Calculated properties

EAM (force field) run on MoAl5 [P6322], (10-10) surface, 12.7 Å film finished: surface energy per unit area = 1.33 J m⁻²
MACE-MPA-0 (machine-learned potential) run on ordered NiGe0.5Si0.5 (010) surface [P21/m, No. 11], 5.1 Å thick finished: surface energy per unit area = 1.57 J m⁻²
LDA run on ordered Sn0.5Ge0.5S0.5Se0.5 (11-20) surface [R3m, No. 160], 4.0 Å thick (remark: doubtful: it includes the strain energy of another functional's geometry) finished: surface energy per unit area = 0.32 J m⁻²
LDA run on Ba2OS [P3m1], (11-20) surface, 4.6 Å film (remark: doubtful: it includes the strain energy of another functional's geometry) finished: surface energy per unit area = 0.30 J m⁻²
GGA-PBEsol run on fcc Co (001) surface, 20.8 Å thick finished: surface energy per unit area = 2.92 J m⁻² [experimental value: Co (Fm-3m): mean surface energy = 2.282 J/m² (high temperature, near melting point)]
GGA-PBE run on Fe3Si (111) surface [Pm-3m, No. 221], 6.2 Å thick finished: surface energy per unit area = 1.85 J m⁻²
PET-OMAD-S (machine-learned potential) run on rutile SnO2 (001) surface, 6.4 Å thick finished: surface energy per unit area = 1.83 J m⁻²
SCC-DFTB (tight binding) run on Ag (0001) surface [R-3m, No. 166], 7.3 Å thick finished: surface energy per unit area = 1.12 J m⁻² [experimental value: Ag (phase not stated): mean surface energy = 1.12 J/m² (at melting point)]
GGA-PBEsol run on C54 TiGe2 (010) surface, 4.3 Å thick finished: surface energy per unit area = 1.66 J m⁻²
PET-OMAD-S (machine-learned potential) run on Ir3Pt [Pmmn], (010) surface, 7.7 Å film finished: surface energy per unit area = 2.79 J m⁻²
GGA-PBEsol run on ordered Ta0.5Nb0.5Al3 (010) surface [C2/m, No. 12], 3.8 Å thick finished: surface energy per unit area = 2.20 J m⁻²
GGA-PBE run on monoclinic Cu2GeS3 (010) surface, 17.0 Å thick finished: surface energy per unit area = 0.38 J m⁻²
GGA-PBE run on LiAg (001) surface [I41/amd, No. 141], 6.0 Å thick finished: surface energy per unit area = 0.69 J m⁻²
SCAN run on ordered W0.5Mo0.5Ge0.5Si1.5 (010) surface [Amm2, No. 38], 6.8 Å thick (remark: doubtful: it includes the strain energy of another functional's geometry) finished: surface energy per unit area = 2.31 J m⁻²
r²SCAN run on WC-type TaN (11-20) surface, 7.3 Å thick finished: surface energy per unit area = 3.43 J m⁻²
GGA-PBE run on high-temperature clinoenstatite (MgSiO3) [C2/c, No. 15], (001) slab, 9.9 Å thick finished: surface energy per unit area = 1.06 J m⁻²
GGA-PBE run on rock-salt NaF (001) surface, 4.5 Å thick (remark: doubtful: it includes the strain energy of another functional's geometry) finished: surface energy per unit area = 0.19 J m⁻²
BLYP run on RuNi2Si6 (10-10) surface [P-3m1, No. 164], 10.0 Å thick (remark: doubtful: it includes the strain energy of another functional's geometry) finished: surface energy per unit area = 0.75 J m⁻²
GGA-PBE run on C14 SrMg2 (10-10) surface [P63/mmc, No. 194], 5.6 Å thick finished: surface energy per unit area = 0.54 J m⁻²
EAM (force field) run on Fe2Co (100) surface [Fmmm, No. 69], 4.2 Å thick finished: surface energy per unit area = 1.90 J m⁻²
r²SCAN run on stishovite (SiO2), (001) slab, 16.2 Å thick finished: surface energy per unit area = 2.90 J m⁻² [experimental value: SiO2 (amorphous): mean surface energy = 0.259 J/m² (296 K, heat of solution)]
GGA-PBE run on ZrTi5N6 (010) surface [C2/m, No. 12], 4.6 Å thick finished: surface energy per unit area = 2.83 J m⁻²
GGA-PBE run on SrCaSi (001) surface [Pnma, No. 62], 13.5 Å thick (remark: doubtful: it includes the strain energy of another functional's geometry) finished: surface energy per unit area = 0.76 J m⁻²
GGA-PBE run on alpha-MoSi2 (001) surface [I4/mmm, No. 139], 7.8 Å thick (remark: doubtful: it includes the strain energy of another functional's geometry) finished: surface energy per unit area = 2.30 J m⁻²
optB88-vdW run on β-Si3N4 (0001) surface, 4.4 Å thick (remark: doubtful: it includes the strain energy of another functional's geometry) finished: surface energy per unit area = 3.20 J m⁻² [experimental value: Si3N4 (phase not stated): mean surface energy = 1.8 J/m² (powder, clean, not oxidised)]
r²SCAN run on NbPS (001) surface [Immm, No. 71], 18.0 Å thick (remark: doubtful: it includes the strain energy of another functional's geometry) finished: surface energy per unit area = 1.36 J m⁻²
SevenNet-0 (machine-learned potential) run on VNbS4 (100) surface [Cmmm, No. 65], 16.4 Å thick finished: surface energy per unit area = 0.13 J m⁻²
GGA-PBEsol run on rock-salt ZrN [Fm-3m], (110) surface, 9.7 Å film finished: surface energy per unit area = 2.85 J m⁻²
GGA-PBEsol run on PdPtS2 [Pmm2], (110) surface, 6.0 Å film finished: surface energy per unit area = 0.73 J m⁻²
PET-OMat-S (machine-learned potential) run on chalcopyrite NaPN2 (110) surface [I-42d, No. 122], 10.5 Å thick finished: surface energy per unit area = 1.38 J m⁻²
PET-OMat-S (machine-learned potential) run on MgCuAl2 (010) surface [Cmcm, No. 63], 13.8 Å thick finished: surface energy per unit area = 0.94 J m⁻²
GGA-PBEsol run on TaNbCN (11-20) surface [R3m, No. 160], 9.4 Å thick finished: surface energy per unit area = 2.98 J m⁻²